Simulation summary

[ωB97X-D3(BJ)] formation of RhH(CH3O)(acac) from Rh(acac) and CH3OH via gas-phase oxidative addition, acac: acetylacetonate (remark: a ground state's spin is unsure): Rh Hirshfeld charge (first reactant) = 0.36 e
[ωB97X-D3(BJ)] gas-phase oxidative addition Rh(EtCp) + H2 → RhH2(EtCp): Rh Hirshfeld charge (first reactant) = 0.23 e, H-H bond length (reacting bond, second reactant) = 0.76 angstrom, Mayer bond order for the H-H bond of the second reactant that undergoes reaction = 1.00
[ωB97X-D3(BJ)] gas-phase SiH2Cl2 activation by RhCl(CO) through oxidative addition to yield Rh(SiH2Cl)Cl2(CO): Rh Hirshfeld charge (first reactant) = 0.40 e, separation between the Si and Cl atoms of the second reactant's reacting bond = 2.04 angstrom, Si-Cl Mayer BO (reacting bond, reactant 2) = 1.18, net atomic charge of Si in the second reactant from Hirshfeld analysis = 0.35 e
[ωB97X-D3(BJ)] gas-phase oxidative addition Rh(C2H4)Cp + SiH2Cl2 → RhH(SiHCl2)(C2H4)Cp: Rh Hirshfeld charge (first reactant) = 0.31 e, separation between the Si and H atoms of the second reactant's reacting bond = 1.47 angstrom, Si-H Mayer BO (reacting bond, reactant 2) = 0.94, net atomic charge of Si in the second reactant from Hirshfeld analysis = 0.35 e
[ωB97X-D3(BJ)] the gas-phase oxidative addition Rh(CH2CHCH2)(CO) + NH3 → RhH(CH2CHCH2)(NH2)(CO): Rh Hirshfeld charge (first reactant) = 0.19 e, separation between the N and H atoms of the second reactant's reacting bond = 1.01 angstrom, N-H Mayer BO (reacting bond, reactant 2) = 1.00, net atomic charge of N in the second reactant from Hirshfeld analysis = -0.33 e
[ωB97X-D3(BJ)] the gas-phase oxidative addition Rh(EtCp)(CO) + H2 → RhH2(EtCp)(CO): Rh Hirshfeld charge (first reactant) = 0.21 e, H-H bond length (reacting bond, second reactant) = 0.76 angstrom, Mayer bond order for the H-H bond of the second reactant that undergoes reaction = 1.00